Simulation summary

[DFT (r2SCAN)] aluminium (Fm-3m), Al vacancy at the unstable stacking fault for 1/6[11-2](111) slip: V_rel (far from the fault) = -3.7 Å³
[hybrid DFT (HSE06)] YNiSi (Pnma), r2SCAN structure, axes b < a < c: Sharvin conductance per unit area through the (001) plane = 0.385 ×10¹⁵ S/m², Sharvin conductance per unit area through the (100) plane = 0.404 ×10¹⁵ S/m², Sharvin conductance per unit area through the (010) plane = 0.626 ×10¹⁵ S/m², Sharvin conductance per unit area through the (110) plane = 0.574 ×10¹⁵ S/m², Sharvin conductance per unit area through the (101) plane = 0.396 ×10¹⁵ S/m², Sharvin conductance per unit area through the (011) plane = 0.589 ×10¹⁵ S/m²
[r2SCAN+rVV10] amorphous SiO2 surface with an OH density of 4.1 nm⁻², reaction O-H* + (O)2SiHCl* → (O)3SiH* + HCl (later ligand exchange; following O-H* + SiHCl3 → O-SiHCl2* + HCl and then O-H* + O-SiHCl2* → (O)2SiHCl* + HCl; the grafted Si is bonded to two O of the surface), periodic surface cell, 1.45 nm² (remark: one patch of a glass that a learned potential made): transition-state interatomic distance of the H–Cl bond made in the reaction = 1.42 Å, transition-state interatomic distance of the Si–O bond made in the reaction = 1.80 Å, transition-state interatomic distance of the O–H bond broken in the reaction = 1.37 Å, transition-state interatomic distance of the Si–Cl bond broken in the reaction = 2.71 Å, lower bound on the magnitude of the imaginary frequency at the transition state = 426 1/cm
[PBE0-D3(BJ)//ωB97X-D3(BJ)] gas-phase ion-pair formation e⁻ + Zr(MeCp)2Me → Zr(MeCp)Me⁺ + MeCp⁻ + e⁻ (remark: not checked against measurements): E_th (thermochemical, 0 K) = 8.63 eV
[ωB97M-V/SMD//B3LYP-D4] OH⁻-mediated Si–N bond breaking in the Si(OH)3-NH2 cluster model of silicon nitride in water, associative pathway, 4 additional explicit waters, etchant concentration 1 mol/L (remark: this method missed its lab check): electronic energy change from the isolated reactants to intermediate 3 (adduct) = -85.3 kJ/mol, electronic energy of TS4 (Si–N bond cleavage) relative to the separated reactants = -77.9 kJ/mol, E_el(product complex) − E_el(separated reactants) = -124.8 kJ/mol
[DFT (r2SCAN)] Au2PbP2 (Cmcm), r2SCAN structure, axes a < c < b: Sharvin conductance per unit area through the (001) plane = 0.446 ×10¹⁵ S/m², Sharvin conductance per unit area through the (100) plane = 0.508 ×10¹⁵ S/m², Sharvin conductance per unit area through the (010) plane = 0.381 ×10¹⁵ S/m², Sharvin conductance per unit area through the (110) plane = 0.511 ×10¹⁵ S/m², Sharvin conductance per unit area through the (101) plane = 0.513 ×10¹⁵ S/m², Sharvin conductance per unit area through the (011) plane = 0.446 ×10¹⁵ S/m²
[r2SCAN-D4//rev-vdW-DF2] the sublimation Zn4(OCH2tBu)4(Et)4(s) → Zn4(OCH2tBu)4(Et)4(g), molecular crystal, space group P42/n, 2 formula units per primitive cell (remark: the same calculation in rev-vdW-DF2 missed its lab check on differences between like compounds): ΔE_sub (static, no vibrations) = 153.8 kJ/mol, enthalpy of sublimation at 298 K = 152.0 kJ/mol, ΔE_disp (D4 part of the static sublimation energy) = 113.3 kJ/mol
[rev-vdW-DF2] pristine (0001) facet of Co, ordered monolayer of the amine C12H27N (R-NH2 → RNH2*, R = dodecyl), 4.76 × 10¹⁴ molecules/cm², 1 per cell (remark: not checked against measurements; uncertain by about 0.2 μB): change in slab spin moment due to the molecular overlayer (ferromagnetic state) = -0.3 μB per molecule
[PBE0-D3(BJ)//ωB97X-D3(BJ)] appearance of F⁺ from gaseous BeF2 under electron impact (co-products: BeF + 2 e⁻) (remark: not checked against measurements): E_th (thermochemical, 0 K) = 24.34 eV
[r2SCAN+rVV10] monoclinic As2Se3 (P21/c), N on Se's site, on the 4e site with 2 As neighbours at a mean 2.41 Å: Q_Bader(N), q = +1 = -1.40 e, Q_Bader(N), q = -1 = -1.37 e
[optB88-vdW//rev-vdW-DF2] dissociation of adsorbed WOI into adsorbed WI and O on W(110) (remark: the same calculation in rev-vdW-DF2 missed its lab check): E_TS − E_IS, with the adsorbed reactant as initial state = 0.86 eV
[HSE06 on r2SCAN geometries] amorphous In-Zn oxide (In:Zn = 1:1), In atom (bonded to 5 O; 2.73 Å from the defect) at interstitial H (charge -1; as a hydroxyl; nearest metals In at 2.6 Å, In at 2.6 Å, Zn at 2.7 Å, In at 2.7 Å and Zn at 2.7 Å) (remark: such values missed their lab check, which had only other elements; a learned potential made the glass; the structure isn't a minimum in HSE06; it may ionize in a larger cell; metals trap two of the electrons, and in HSE06 such forms are almost never as stable as charge +1; includes a lasting rearrangement of the glass): ¹¹⁵In NMR quadrupolar coupling parameter C_Q = 392 MHz
[ωB97M(2)//PBE0-D3(BJ)] gas-phase reaction Hf(OMe)3(SMe) → Hf(OMe)3 + SMe (remark: not checked against measurements): DH_298 (bond dissociation enthalpy) = 368.7 kJ/mol
[rev-vdW-DF2] Ta(CH3NCH2)(N(CH3)2)4 adsorbed on Si-terminated TaSi2(10-12): d_min(Ta–Si), adsorbate Ta to surface Si = 3.28 Å, d_min(C–Si), adsorbate C to surface Si = 1.93 Å, d_min(N–Ta), adsorbate N to surface Ta = 2.39 Å, d_min(N–Si), adsorbate N to surface Si = 1.91 Å, Ta–C bond distance in the adsorbate = 2.59 Å, length of the longest Ta-N bond within the adsorbed species = 2.45 Å
[hybrid DFT (HSE06)] Al2Y (Fd-3m), r2SCAN structure: average carrier speed at the Fermi level = 6.01 ×10⁵ m/s
[LAK on r2SCAN geometries] In-Ga-Zn oxide (amorphous, 2:1:3 metal atomic ratio), In atom (bonded to 5 O at 2.03 to 2.36 Å), quenched structure 2, no defects (remark: such values missed their lab check, which had only other elements; a learned potential made the glass): ¹¹⁵In NMR quadrupolar coupling parameter C_Q = -201 MHz